DFT-PBEsol run on monoclinic InGaO3(100) slab, 6.4 Å film finished: E_surf = 0.48 J/m^2
DFT-PBEsol run on AgAl(11-20) slab (R-3m), 7.4 Å film (remark: doubtful: it includes the strain energy of another functional's geometry) finished: E_surf = 1.03 J/m^2
r²SCAN+rVV10 run on Pb5S2Se3(110) slab (C2/m), 4.1 Å film (remark: doubtful: it includes the strain energy of another functional's geometry) finished: E_surf = 0.54 J/m^2
SCAN run on MgZnSSe(11-20) slab (P3m1), 8.1 Å film (remark: doubtful: it includes the strain energy of another functional's geometry) finished: E_surf = 0.51 J/m^2
rSCAN run on thenardite (Na2SO4) (Fddd), (010) surface, 9.8 Å film (remark: doubtful: it includes the strain energy of another functional's geometry) finished: E_surf = 0.48 J/m^2
MACE-MPA-0 (machine-learned potential) run on CsSbO2(001) slab (C2/c), 7.1 Å film finished: E_surf = 0.26 J/m^2
DFT-PBE run on Hf3TiC2N2(110) slab (P4mm), 9.1 Å film finished: E_surf = 1.41 J/m^2
DFT (LDA) run on Mg4SiGe(101) slab (P4/mmm), 10.9 Å film finished: E_surf = 0.69 J/m^2
AM05 run on tapiolite FeTa2O6(100) slab, 4.8 Å film (remark: doubtful: it includes the strain energy of another functional's geometry) finished: E_surf = 1.09 J/m^2
DFT-PBE run on Ti2HfCN2(010) slab (Immm), 6.7 Å film finished: E_surf = 1.33 J/m^2
RPBE run on Li2GeO3(110) slab (Cmc21), 4.8 Å film (remark: doubtful: it includes the strain energy of another functional's geometry) finished: E_surf = 0.90 J/m^2
DFT-r2SCAN run on FeNiB2(010) slab (P21/m), 9.1 Å film (remark: doubtful) finished: E_surf = 3.11 J/m^2
optB86b-vdW run on LaCoSi(100) slab (P4/nmm), 4.0 Å film (remark: doubtful: it includes the strain energy of another functional's geometry) finished: E_surf = 1.45 J/m^2
DFT (LDA) run on Co2GeSi (P21), (100) surface, 13.6 Å film (remark: doubtful: it includes the strain energy of another functional's geometry) finished: E_surf = 1.92 J/m^2
SevenNet-l3i5 (machine-learned potential) run on TiNbCu2 (P2/m), (100) surface, 9.6 Å film finished: E_surf = 1.89 J/m^2
DFT-PBE run on delta-Ni2Si(100) slab, 7.4 Å film (remark: doubtful: it includes the strain energy of another functional's geometry) finished: E_surf = 1.80 J/m^2